Computed values

Within rev-vdW-DF2//r²SCAN+rVV10, H2O adsorbed on a full inhibitor layer of pivalic acid (bound by tBuCOOH + NH2* → C5H9O2* + NH3; 3.4 per nm²) on amorphous Si₃N₄ film surface with NH₂ and NH site densities of 4.3 and 4.3 nm⁻², respectively (simulation cell cross-section 1.16 nm²) (remark: r2SCAN+rVV10 missed its lab check on layers' densities and losses; one patch of a glass that a learned potential made; the slab has a lower form) is found to have a molecular adsorption energy (negative if bound) of -0.34 eV.

Within r²SCAN+rVV10, tetrakis(tert-butoxo)hafnium adsorbed on a full inhibitor layer of 3-hexyne (bound by hexyne → C6H9* + ½ H2; 2.7 per nm²), less one molecule per cell, on bare copper(111) (simulation cell cross-section 1.48 nm²) (remark: not checked against measurements) is found to have a molecular adsorption energy (negative if bound) of -1.05 eV.

Trimethylgallium adsorbed on pristine TiN(100) (simulation cell cross-section 1.16 nm²) was studied in rev-vdW-DF2//r²SCAN+rVV10 (remark: not checked against measurements), where its molecular adsorption energy (negative if bound) equals -1.22 eV.

Within ωB97M-V//r²SCAN+rVV10, butanoic acid adsorbed on OH-terminated amorphous SiO₂ (4.1 OH nm⁻²) (simulation cell cross-section 1.45 nm²) (remark: not checked against measurements; one patch of a glass that a learned potential made; the slab has a lower form) is found to have a molecular adsorption energy (negative if bound) of -1.31 eV.